Within DD-PBE0 on HSE06 geometries, Si on La's site next to Sr on La's site in hexagonal La2O3 (P-3m1) (charge +1, spin 1/2, about C1 symmetry, nucleus: La with 7 O at 2.33 to 2.69 Å, 2.61 Å from the atom with the most spin) (remark: a lower, rearranged state exists) is found to have a spin-up minus spin-down electron count in the atom's Voronoi cell of 0.014 electrons.
Within RPBE//rev-vdW-DF2, the reaction Ni(iPr-amd)2* → Ni(iPr-amd)* + iPr-amd* on Ni/Si-terminated NiSi(111) precovered with 0.6 iPr-amd per nm² (1.54 nm² cell, iPr-amd: N,N'-diisopropylacetamidinate) (remark: the surface itself rearranges; the layer rearranges into a higher form than its reference, and a lower one may exist; DFT didn't follow the whole path) is found to have an ETS relative to the gas-phase reactant of 2.83 eV.
An O atom (bonded to 1 S at 1.54 Å, 1 Al at 1.87 Å and 1 In at 2.43 Å; bonded to the added S; at the interface) at an O vacancy with added S (charge +6; 0.9 Å into the amorphous InGaZnO4 from the interface) in a stack of amorphous InGaZnO4 capped with amorphous Al2O3 was studied in PBEsol ΔSCF on HSE06 geometries (remark: atoms' shifts narrowly missed their lab check; one small model of the interface; includes a wider rearrangement of the stack; an unsure alignment; atoms move off their sites), where its O 1s core-level shift (CLS) referenced to the same atom in the defect-free cell equals 3.84 eV, its initial-state contribution to the O 1s core-level shift relative to the same atom without the defect equals 3.09 eV and its screening part of the defect-induced O 1s core-level shift (same atom, with vs. without the defect) equals 0.75 eV.
Within LAK on r²SCAN geometries, an O atom (bonded to 2 In and 1 Ga; 2.99 Å from the defect) at an O vacancy holding two H (charge 0; as two H on metals; the missing O was bonded to 2 In and 1 Ga; nearest metals Ga at 1.9 Å, Ga at 2.7 Å, In at 2.9 Å, Ga at 3.2 Å and In at 3.3 Å) in amorphous In-Ga mixed oxide with a molar In-to-Ga ratio of 1:2 (remark: such values missed their lab check; a learned potential made the glass) is found to have a ¹⁷O QCC (C_Q) of 4.96 MHz.